Cl2Zn [#146] / r²SCAN / high-frequency dielectric constant ε∞: 2.67
Cl4CuGa [#112] / r²SCAN / high-frequency dielectric constant ε∞: 3.31
F2Mg [#141] / r²SCAN / high-frequency dielectric constant ε∞: 1.87 [observed: F2Mg (rutile, P42/mnm): electronic permittivity = 1.9]
I3KNa2O9 [#158] / r²SCAN / high-frequency dielectric constant ε∞: 3.24 / frequency of the lowest-lying optic mode at the zone centre: 40 cm⁻¹ / highest Γ-point phonon frequency including LO–TO splitting: 818 cm⁻¹ / mean polar phonon frequency: 125 cm⁻¹
AlO6PaTi [#149] / r²SCAN / high-frequency dielectric constant ε∞: 5.12 / frequency of the lowest-lying optic mode at the zone centre: 155 cm⁻¹ / highest Γ-point phonon frequency including LO–TO splitting: 788 cm⁻¹ / mean polar phonon frequency: 221 cm⁻¹
GeLaO6Ta [#149] / r²SCAN / high-frequency dielectric constant ε∞: 4.05 / frequency of the lowest-lying optic mode at the zone centre: 93 cm⁻¹ / highest Γ-point phonon frequency including LO–TO splitting: 762 cm⁻¹ / mean polar phonon frequency: 142 cm⁻¹
BaAl2TeBr6 [P1] / r²SCAN / high-frequency dielectric constant ε∞: 3.28
CaF27Lu6Rb7 [#71] / r²SCAN / high-frequency dielectric constant ε∞: 1.97 / frequency of the lowest-lying optic mode at the zone centre: 15 cm⁻¹ / highest Γ-point phonon frequency including LO–TO splitting: 545 cm⁻¹
Sr2PdTiO6 [C2/m] / r²SCAN / high-frequency dielectric constant ε∞: 7.77 / lowest optical phonon frequency: 46 cm⁻¹ / highest Γ-point phonon frequency including LO–TO splitting: 783 cm⁻¹ / refractive index for light polarised along the slowest principal axis: 2.80 / largest principal Born effective charge of Ti: 8.83 e
Br2MgO4 [#14] / r²SCAN / high-frequency dielectric constant ε∞: 3.09 / frequency of the lowest-lying optic mode at the zone centre: 38 cm⁻¹ / highest Γ-point phonon frequency including LO–TO splitting: 787 cm⁻¹
ClFMg [#129] / r²SCAN / high-frequency dielectric constant ε∞: 2.69 / frequency of the lowest-lying optic mode at the zone centre: 60 cm⁻¹ / highest Γ-point phonon frequency including LO–TO splitting: 528 cm⁻¹ / mean polar phonon frequency: 69 cm⁻¹
Na3O4V [#31] / r²SCAN / high-frequency dielectric constant ε∞: 2.55 / frequency of the lowest-lying optic mode at the zone centre: 90 cm⁻¹ / highest Γ-point phonon frequency including LO–TO splitting: 904 cm⁻¹ / mean polar phonon frequency: 264 cm⁻¹